When Hf2TiNbN4 (No. 160) (under biaxial strain of -1% in the (0001) plane) is calculated with DFT-PBEsol, the lattice parameter a is 3.077 Å, the c lattice constant is 30.76 Å, the ρ is 10.94 g/cm^3, the average nearest-neighbor distance is 2.176 Å, the shortest Nb–neighbor distance in the first coordination shell is 2.198 Å and the distance from Nb to its farthest first-shell neighbor is 2.211 Å.
When MgAu2CrF7 (No. 74) is calculated with PBE+U, the lattice parameter a is 7.379 Å, the b lattice parameter is 10.21 Å and the c lattice constant is 8.492 Å.
We ran DFT-PBEsol on MgTiN2 (No. 156) (at 12 gigapascals) and found that its lattice parameter a is 3.437 Å, its c lattice constant is 4.181 Å, its ρ is 3.888 g/cm^3, its average nearest-neighbor distance is 1.935 Å and its mean Ti-site bond distance (CN = 4) is 1.962 Å.
We ran DFT-PBEsol on ZrNb3 (No. 65) (under biaxial strain of -2.4% in the (001) plane) and found that its lattice parameter a is 3.219 Å, its b lattice parameter is 4.664 Å, its c lattice constant is 9.707 Å, its ρ is 8.431 g/cm^3, its average nearest-neighbor distance is 2.809 Å and its shortest Zr–neighbor distance in the first coordination shell is 2.833 Å.
When Li2FeC2O6 (No. 14) is calculated with PBE+U, the lattice parameter a is 5.239 Å, the b lattice parameter is 7.528 Å, the c lattice constant is 8.040 Å and the conventional-cell β is 112.0 °.
We ran DFT-r2SCAN on Ga3Al3As5Sb (No. 8) (under biaxial strain of +1% in the (001) plane) and found that its lattice parameter a is 21.35 Å, its b lattice parameter is 4.113 Å, its c lattice constant is 7.026 Å, its ρ is 4.497 g/cm^3, its average nearest-neighbor distance is 2.477 Å and its shortest Sb–neighbor distance in the first coordination shell is 2.596 Å.
When AgVSi2O6 (C2/c) is calculated with PBE+U, the lattice parameter a is 9.871 Å, the b lattice parameter is 9.055 Å, the c lattice constant is 5.418 Å and the conventional-cell β is 106.8 °.
We ran DFT-r2SCAN on Sn3Si2 (No. 8) and found that its lattice parameter a is 14.27 Å, its b lattice parameter is 4.326 Å, its c lattice constant is 10.57 Å, its ρ is 4.801 g/cm^3, its average nearest-neighbor distance is 2.533 Å and its conventional-cell β is 119.0 °.
When Ge2SbGaTe5 (No. 156) (under biaxial strain of -1.5% in the (0001) plane) is calculated with rev-vdW-DF2, the lattice parameter a is 4.132 Å, the c lattice constant is 17.04 Å, the ρ is 6.424 g/cm^3, the average nearest-neighbor distance is 2.912 Å, the shortest Sb–neighbor distance in the first coordination shell is 2.991 Å and the distance from Sb to its farthest first-shell neighbor is 3.171 Å.
We ran rev-vdW-DF2 on GeGa2S4 (R-3m) (at 2 GPa) and found that its lattice parameter a is 3.594 Å, its c lattice constant is 34.61 Å, its ρ is 4.379 g/cm^3, its average nearest-neighbor distance is 2.463 Å, its shortest S–neighbor distance in the first coordination shell is 2.358 Å and its distance from S to its farthest first-shell neighbor is 2.675 Å.
When NiAs-type SnCu (No. 194) (uniaxially strained by +0.5% along [0001]) is calculated with DFT-r2SCAN, the lattice parameter a is 4.139 Å, the c lattice constant is 5.029 Å, the ρ is 8.113 g/cm^3, the average nearest-neighbor distance is 2.607 Å, the shortest Cu–neighbor distance in the first coordination shell is 2.515 Å and the distance from Cu to its farthest first-shell neighbor is 2.700 Å. Experiment gives unstrained SnCu (NiAs type, P63/mmc) a = 4.198, c = 5.096 Å (298 K).
When Cd5S4Te (R3m) (-1.5% uniaxial strain along [0001]) is calculated with DFT-PBEsol, the lattice parameter a is 4.230 Å, the c lattice constant is 51.02 Å, the ρ is 5.153 g/cm^3, the average nearest-neighbor distance is 2.541 Å, the shortest Te–neighbor distance in the first coordination shell is 2.728 Å and the distance from Te to its farthest first-shell neighbor is 2.791 Å.
We ran DFT-PBEsol on LaRu3Pb2 (P6/mmm) (at 3 GPa) and found that its lattice parameter a is 5.755 Å, its c lattice constant is 4.209 Å, its ρ is 11.78 g/cm^3 and its average nearest-neighbor distance is 2.788 Å.
When Ga4Al2Sb2PN3 (No. 6) is calculated with DFT-PBEsol, the lattice parameter a is 6.995 Å, the b lattice parameter is 3.335 Å, the c lattice constant is 9.370 Å, the ρ is 4.940 g/cm^3, the average nearest-neighbor distance is 2.080 Å and the conventional-cell β is 92.92 °.
We ran DFT-PBE on HfZr4N5 (No. 166) (uniaxially strained by +3% along [0001]) and found that its lattice parameter a is 3.210 Å, its c lattice constant is 41.01 Å, its ρ is 8.350 g/cm^3, its average nearest-neighbor distance is 2.291 Å, its shortest Hf–neighbor distance in the first coordination shell is 2.263 Å and its distance from Hf to its farthest first-shell neighbor is 2.263 Å.
When WMoS2Se2 (Cm) is calculated with r²SCAN+D3(BJ), the lattice parameter a is 12.88 Å, the b lattice parameter is 3.236 Å, the c lattice constant is 11.20 Å, the ρ is 7.217 g/cm^3, the average nearest-neighbor distance is 2.441 Å and the conventional-cell β is 98.42 °.